Calculated properties

NaFe2F6 in Cm / r2SCAN+rVV10 / calculated energy gap: 0.0 eV
CsKRuO4 in C2 / r2SCAN / volumetric mass density: 3.95 g/cm3 / cohesive energy Ec: 4.21 eV/atom